DFT results

VCrMn2 (P4/mmm) was studied in DFT-r2SCAN (remark: may be wrong, to judge by measurements), where its magnetic Curie temperature equals 2870 K, its mean-field critical temperature equals 3660 K, its T_CW equals -5280 K, its magnon bandwidth W equals 878 meV, its spin-wave stiffness equals 9870 meV Å² and its exchange stiffness constant equals 69 pJ/m. Rb3LiCd2F9 (P-3m1, no. 164) was studied in DFT-r2SCAN, where its magnetic Curie temperature equals 85 K. Within DFT-r2SCAN, Y6RhSn2 (P-62m) is found to have a magnetic Curie temperature of 114 K, a mean-field critical temperature of 227 K and a magnon bandwidth W of 249 meV. Within DFT-r2SCAN, YCoSb (Pnma) is found to have a magnetic Curie temperature of 351 K. Within DFT-r2SCAN, Sc6IrBi2 (P-62m) is found to have a magnetic Curie temperature of 136 K, a mean-field critical temperature of 206 K and a T_CW of 206 K. Sr2LaPtO6 (Fm-3m, no. 225) was studied in DFT-r2SCAN, where its magnetic Curie temperature equals 128 K, its mean-field critical temperature equals 198 K, its T_CW equals 198 K, its magnon bandwidth W equals 153 meV, its spin-wave stiffness equals 229 meV Å² and its exchange stiffness constant equals 0.59 pJ/m. Within DFT-r2SCAN, HfCoBC (P4/nmm) is found to have a magnetic Curie temperature of 6.1 K, a mean-field critical temperature of 13 K and a magnon bandwidth W of 95 meV. Within DFT-r2SCAN, Ca2RhO4 (Pbam, no. 55) is found to have a magnetic Curie temperature of 38 K, a magnon bandwidth W of 295 meV, a spin-wave stiffness of 32 meV Å² and an exchange stiffness constant of 0.15 pJ/m. BaTiCuAs2 (I-4m2, no. 119) was studied in DFT-r2SCAN, where its magnetic Curie temperature equals 137 K.